Simulation summary

r2SCAN, from the optical spectrum predicts that Pd5B (P21/c) has a Drude plasma energy ħω_p of 4.95 eV.
r2SCAN, from the optical spectrum gives MgSc3CO3 (Pm-3m) a Drude plasma energy ħω_p of 4.13 eV.
r2SCAN, from the optical spectrum predicts that Mg<sub>2</sub>LaN<sub>2</sub> (P-3m1, no. 164) has a Drude plasma energy ħω_p of 4.05 eV.
r2SCAN, from the optical spectrum gives Zr<sub>3</sub>HfMg<sub>2</sub>N<sub>6</sub> (P3m1, no. 156) a Drude plasma energy ħω_p of 3.57 eV.
r2SCAN+rVV10, from the optical spectrum gives Mg2NiCuSnSb (R3m) a Drude plasma energy ħω_p of 6.14 eV.
r2SCAN, from the optical spectrum gives Pt<sub>2</sub>LaSr<sub>7</sub> (R-3m, no. 166) a Drude plasma energy ħω_p of 1.83 eV.
r2SCAN, from the optical spectrum predicts that C<sub>17</sub>H<sub>50</sub>Br (P1, no. 1) (wavelength: 633, thickness: 10) has a Drude plasma energy ħω_p of 1.66 eV.
r2SCAN, from the optical spectrum predicts that Al20Si4P15 (I-4m2) has a Drude plasma energy ħω_p of 1.83 eV.
r2SCAN, from the optical spectrum predicts that Mo<sub>3</sub>NaO<sub>8</sub> (Amm2, no. 38) has a Drude plasma energy ħω_p of 4.27 eV.
r2SCAN+rVV10, from the optical spectrum predicts that AgPdMg<sub>2</sub>GeSb (P2<sub>1</sub>/m, no. 11) has a Drude plasma energy ħω_p of 4.36 eV.
r2SCAN, from the optical spectrum predicts that Be<sub>12</sub>SiB<sub>6</sub> (Cm, no. 8) has a Drude plasma energy ħω_p of 5.10 eV.
r2SCAN, from the optical spectrum predicts that Bi<sub>5</sub>NiSrLi<sub>3</sub> (P4/nmm, no. 129) has a Drude plasma energy ħω_p of 6.45 eV.
r2SCAN, from the optical spectrum predicts that Sc<sub>4</sub>SbSeBr<sub>4</sub> (P2/m, no. 10) has a Drude plasma energy ħω_p of 2.69 eV.
r2SCAN, from the optical spectrum gives RuWTa<sub>2</sub> (Fm-3m, no. 225) a Drude plasma energy ħω_p of 3.85 eV.
r2SCAN+rVV10, from the optical spectrum predicts that K2HfTe2Br (P-3m1) has a Drude plasma energy ħω_p of 2.63 eV.
r2SCAN, from the optical spectrum gives MoV<sub>2</sub>Sr<sub>3</sub>O<sub>9</sub> (P4/mmm, no. 123) a Drude plasma energy ħω_p of 3.51 eV.